ωB97M-V/SMD//B3LYP-D4 predicts that the second intermediate in the aqueous cleavage of the Si-N bond of SiF3-N(SiH3)2 (a cluster model of silicon nitride) by water (helped by NH4⁺) (3 further explicit waters, etchant at 1 mol/L, associative path; at this point: adduct) has a Si–N(leaving group) Wiberg bond index of 0.72, an IAO atomic charge at the Si centre of 1.96 e, an IAO charge on the leaving N of -1.33 e and a WBI of the newly formed Si–O bond of 0.65. ωB97M-V/SMD//B3LYP-D4 predicts that the first activated complex in the rupture of the Si–N bond of Si(NH₂)₃–N(SiH₃)₂ (a cluster mimicking silicon nitride) by H₂F₃⁻ in aqueous medium (3 further explicit waters, etchant at 1 mol/L, associative path; at this point: Si-F forms) has a Si–N(leaving group) Wiberg bond index of 0.76, an IAO atomic charge at the Si centre of 1.73 e, an IAO charge on the leaving N of -1.32 e and a Wiberg bond index (WBI) for the incipient Si–F bond of 0.13. ωB97M-V/SMD//B3LYP-D4 predicts that the second intermediate in the aqueous cleavage of the Si-N bond of Si(NH2)2F-NHSiH3 (a cluster model of silicon nitride) by HF with H3O⁺ (3 further explicit waters, etchant at 1 mol/L, its parts already together, associative path; at this point: adduct) has a Si–N(leaving group) Wiberg bond index of 0.68, an IAO atomic charge at the Si centre of 1.86 e, an IAO charge on the leaving N of -1.20 e and a WBI of the newly formed Si–O bond of 0.43. ωB97M-V/SMD//B3LYP-D4 predicts that the second intermediate in the aqueous cleavage of the Si-N bond of SiCl(OH)2-NHSiH3 (a cluster model of nitride with leftover Cl) by water (3 further explicit waters, in pure water, associative path; at this point: adduct) has a Si–N(leaving group) Wiberg bond index of 0.70, an IAO atomic charge at the Si centre of 1.76 e and an IAO charge on the leaving N of -1.15 e. ωB97M-V/SMD//B3LYP-D4 predicts that the 2nd Si-N hydrolysis intermediate (Si nitride model cluster: Si(NH₂)₃-NHSiH₃, assisting species: H₂SO₄, solvent: water) (3 further explicit waters, etchant at 1 mol/L, its parts already together, associative path; at this point: adduct) has a Si–N(leaving group) Wiberg bond index of 0.78, an IAO atomic charge at the Si centre of 1.74 e, an IAO charge on the leaving N of -1.18 e and a WBI of the newly formed Si–O bond of 0.71. ωB97M-V/SMD//B3LYP-D4 gives the third transition state in the aqueous cleavage of the Si-N bond of Si(OSi(OH)3)(OH)2-NHSiH3 (a cluster model of nitride with silica on it) by HF2⁻ (3 further explicit waters, etchant at 1 mol/L, associative path; at this point: Si-N breaks) a Si–N(leaving group) Wiberg bond index of 0.18, an IAO atomic charge at the Si centre of 1.95 e and an IAO charge on the leaving N of -0.98 e. ωB97M-V/SMD//B3LYP-D4 gives the fourth intermediate in the aqueous cleavage of the Si-N bond of SiF3-NHSiH3 (a cluster model of silicon nitride) by water (helped by H2PO4⁻) (3 further explicit waters, etchant at 1 mol/L, associative path; at this point: adduct) a Si–N(leaving group) Wiberg bond index of 0.41, an IAO atomic charge at the Si centre of 1.92 e and an IAO charge on the leaving N of -0.93 e. ωB97M-V/SMD//B3LYP-D4 gives the first transition state in the aqueous cleavage of the Si-N bond of Si(NH2)3-NH2 (a cluster model of silicon nitride) by water (helped by NH4⁺) (3 further explicit waters, etchant at 1 mol/L, associative path; at this point: Si-O forms and H transfer) a Si–N(leaving group) Wiberg bond index of 0.51, an IAO atomic charge at the Si centre of 1.75 e, an IAO charge on the leaving N of -0.78 e and a Wiberg bond index (WBI) for the incipient Si–O bond of 0.15. ωB97M-V/SMD//B3LYP-D4 predicts that the second intermediate in the aqueous cleavage of the Si-N bond of Si(OH)2-NH in the ring Si(OH)2NH(SiH2NH)3 (a cluster model of silicon nitride) by water (helped by H3PO4) (3 further explicit waters, etchant at 1 mol/L, associative path; at this point: adduct) has a Si–N(leaving group) Wiberg bond index of 0.39, an IAO atomic charge at the Si centre of 1.80 e and an IAO charge on the leaving N of -0.94 e. ωB97M-V/SMD//B3LYP-D4 predicts that the fifth intermediate in the aqueous cleavage of the Si-N bond of Si(NH2)2F-NH2 (a cluster model of silicon nitride) by acid hydrolysis with H3O⁺ (3 further explicit waters, etchant at 1 mol/L, associative path; at this point: adduct) has a Si–N(leaving group) Wiberg bond index of 0.45, an IAO atomic charge at the Si centre of 1.82 e and an IAO charge on the leaving N of -0.75 e. ωB97M-V/SMD//B3LYP-D4 predicts that the first transition state in the aqueous cleavage of the Si-N bond of Si(OH)3-NHCH3 (a cluster model of SiCN) by HF with H3O⁺ (3 further explicit waters, etchant at 1 mol/L, its parts already together, associative path; at this point: Si-F forms and H transfer) has a Si–N(leaving group) Wiberg bond index of 0.50, an IAO atomic charge at the Si centre of 1.91 e, an IAO charge on the leaving N of -0.64 e and a Wiberg bond index (WBI) for the incipient Si–F bond of 0.16. ωB97M-V/SMD//B3LYP-D4 predicts that the second transition state in the aqueous cleavage of the Si-N bond of SiH2(NH2)-NHSiH3 (a cluster model of hydrogen-rich nitride or polysilazane) by HF (3 further explicit waters, etchant at 1 mol/L, associative path; at this point: Si-O forms and 2 H transfers) has a Si–N(leaving group) Wiberg bond index of 0.52, an IAO atomic charge at the Si centre of 1.32 e, an IAO charge on the leaving N of -1.05 e and a Wiberg bond index (WBI) for the incipient Si–O bond of 0.32.